hexafluoroacetylacetone (enol) adsorbed on bare TiN(111), ending in Ti, intact molecule, surface coverage 1.08 nm^-2 / rev-vdW-DF2 (remark: may include a change of the slab's magnetic state; at best metastable, as a reacted form is lower in r2SCAN+rVV10) / shortest C(adsorbate)-Ti(surface) bond length: 2.09 angstrom
cyclo[CH2CH2CH2CH2CH2CH] adsorbed on Si/Ti-terminated Ti5Si3(0001) / rev-vdW-DF2 (remark: the program warned about an electronic state) / shortest adsorbate-to-substrate C–Ti bond distance: 2.36 angstrom / shortest adsorbate-to-substrate H–Ti bond distance: 2.06 angstrom / maximum C-C bond length within the adsorbate: 1.55 angstrom